CHGNet 0.3.0 (machine-learned potential) gives V6Cr2Mo3In (Immm) (at 9 GPa) a volume of 13.6 Å3/atom. rev-vdW-DF2 gives Mo2VS4Se2 (No. 156) a volume of 19.0 Å3/atom.